## orthorhombic tridymite (SiO2) in C2221
PBEsol results
effective mass of electrons: 0.55 m_e
experiment: SiO2 (amorphous): electron mass 0.5 m_e (film, tunnelling effective mass, thermally grown thin oxide, Fowler-Nordheim tunnelling)

## ordered CdS0.25Se0.5Te0.25 in I-42m
AM05 results
effective mass of electrons: 0.07 m_e

## Zn2SeO in P-4m2
HSE06 results
effective mass of electrons: 0.15 m_e

## TlHBr2 in I4/mcm
GLLB-SC results
effective mass of electrons: 0.36 m_e

## Si2GeC3 in Cm, -1.6% (100) biaxial strain
GFN1-xTB (tight binding) results
effective mass of electrons: 0.71 m_e

## Cu2ScYO4 in P-3m1, -3.6% (0001) biaxial strain
r2SCAN results
effective mass of electrons: 0.94 m_e

## ordered In0.6Ga0.4P0.4As0.6 in Cm
r2SCAN results
effective mass of electrons: 0.05 m_e

## PbHgMg4Se4Te2 in Cm, -1.5% (010) biaxial strain
LDA results
effective mass of electrons: 0.20 m_e

## Mn2InYO7 in Imma
r2SCAN+rVV10 results
effective mass of electrons: 1.37 m_e

## Be3MgGe4P8 in C2, -2.25% (001) biaxial strain
PBEsol results
effective mass of electrons: 0.36 m_e

## C6H3F3 in C2/c
rVV10 results
effective mass of electrons: 3.09 m_e

## C7H5P in Pc
LDA results
effective mass of electrons: 2.59 m_e

## Hf2SnS2Se4 in P3m1
r2SCAN+rVV10 results
effective mass of electrons: 0.46 m_e

## BaSrBi4O12 in C2/m, +1.6% biaxial strain in the (001) plane
r2SCAN results
effective mass of electrons: 0.44 m_e

## C2H4N2O2 in P21/c
vdW-DF-cx results
effective mass of electrons: 1.45 m_e

## fluorite CaF2, -1.5% (110) biaxial strain
SCAN+rVV10 results
effective mass of electrons: 0.56 m_e